r2SCAN with semicore states gives an O atom (bonded to 1 In, 1 Ga and 1 Zn at 1.83 to 2.04 Å) in non-crystalline InGaZnO4 (defect-free, quenched sample 3) (remark: such values missed their lab check; a learned potential made the glass) a ¹⁷O quadrupolar coupling constant C_Q of 4.53 MHz.